| Crystal | Space group | Method | Result |
|---|---|---|---|
| AgMoNbO6 | P-31c | r²SCAN | electron occupation of the 2p subshell per oxygen atom 4.8; centre of gravity of the occupied O 2p states with respect to the top of the valence band -3.82 eV |
| C2InO6Rb | R-3 | HSE | calculated electronic band gap 5.34 eV |
| RbCmTe4 | P4/nbm | r²SCAN+rVV10 | average electron effective mass 0.78 m_0 |
| InS3Sn2 | Immm | r²SCAN | mean net atomic charge of In from Bader analysis 0.99 e; mean net atomic charge of Sn from Bader analysis 1.07 e; mean net atomic charge of S from Bader analysis -1.04 e |